Calculated properties

compound & symmetry & system & functional & volume [Å³/atom] \\
\hline
NbInO$_{3}$ & I4$_{1}$md, tetragonal & spin polarization neglected & HSE & 15.0 \\
Ni$_{5}$Zn$_{4}$Te$_{3}$O$_{18}$ & P3, trigonal & - & r2SCAN+U & 10.6 \\
BiIn$_{2}$As & P$\bar{4}$m2, tetragonal & - & r2SCAN+rVV10 & 32.7 \\
Zr$_{2}$ScSi$_{2}$ & P4/mbm, tetragonal & - & r²SCAN & 18.8 \\
ZnNi$_{3}$Ca$_{3}$ & Cmcm, orthorhombic & - & r2SCAN+rVV10 & 19.4 \\
Hf$_{2}$Ge & I4/mcm, tetragonal & - & r²SCAN & 19.2 \\
CuPd$_{3}$Er$_{4}$ & Im$\bar{3}$m, cubic & - & r²SCAN & 20.4 \\
NbRbSBr$_{4}$ & C2, monoclinic & - & HSE06+D3 & 29.7 \\
ordered Cd$_{0.75}$Zn$_{0.25}$S & P$\bar{4}$3m, cubic & - & r²SCAN & 23.8 \\
Ga$_{24}$In$_{7}$ZnN$_{32}$ & P$\bar{4}$3m, cubic & - & r2SCANh & 12.2 \\
VTeS & R3m, rhombohedral & - & r2SCAN+rVV10 & 21.3 \\
GaNaSiO$_{4}$ & Pna2$_{1}$, orthorhombic & - & r²SCAN & 13.3 \\
Ni15Cu4Ga & P4/mmm & - & r²SCAN & 10.8 \\
Ag16In8B8OS31 & P1 & - & HSE & 20.1 \\
GaNaGeS$_{4}$ & I$\bar{4}$, tetragonal & - & r2SCAN+rVV10 & 23.0 \\
Sr4Hf3O10 & I4/mmm & - & r2SCAN+rVV10 & 14.4 \\